Simulation summary

* PtNiGe2 in Pmn2_1, orthorhombic: revPBE (remark: doubtful: it includes the strain energy of another functional's geometry) formation energy -0.3 eV/atom
* VPtSi in F-43m, cubic: MACE-MPA-0 (machine-learned potential) formation energy -0.5 eV/atom
* FeNi2 in Fd-3m, cubic: AM05 formation energy 0.1 eV/atom
* ZrNb2CN2 in P3m1: AM05 (remark: doubtful: it includes the strain energy of another functional's geometry) formation energy -1.3 eV/atom
* Ti2RhCu in P4/mmm, tetragonal: MACE-MPA-0 (machine-learned potential) formation energy -0.4 eV/atom
* PdSi2 in P63/mmc: PET-OMat-S (machine-learned potential) formation energy 0.1 eV/atom
* SrAg4Sb2 in R-3m, rhombohedral: PBE formation energy -0.3 eV/atom
* NaAgN2O4 in Cm, monoclinic: PBE+D3(BJ) formation energy -0.6 eV/atom
* RuPdGeSi in P2_1, monoclinic: r2SCAN formation energy -0.4 eV/atom
* P2Se3 in P2_1/c, monoclinic: PBE+D3 formation energy 0.0 eV/atom
* LiCuB2C2 in P-3m1, trigonal: PBE formation energy -0.1 eV/atom
* ordered Mg0.375Cd0.125Zn0.5O in Pm, monoclinic: r2SCAN (remark: doubtful: it includes the strain energy of another functional's geometry) formation energy -2.0 eV/atom